Within MACE-MPA-0+D3(BJ) (machine-learned potential), Ga2SeS (space group No. 156) (P3m1 order with 0% unlike pairs) is found to have a volume of 23.4 Å³/atom.

NiCoWMn (space group No. 69) (-1.5% biaxial strain in the (001) plane) was studied in DFT (LDA), where its longest distance from W to its first shell of neighbours equals 2.776 Å and its strain normal to the (001) plane equals 1.183 %.